DFT results

When a single Ti adatom on bare WC(0001), ending in W is calculated with r2SCAN+rVV10, the minimum adatom–W distance in the ground-state adsorption geometry is 2.66 Å, the height above the topmost atom of the clean surface at the most stable adsorption site is 2.05 Å, the Bader charge at the lowest-energy site is 0.73 e and the magnitude of the adatom's Hirshfeld magnetic moment (spin only) at the lowest-energy site is 1.63 μB.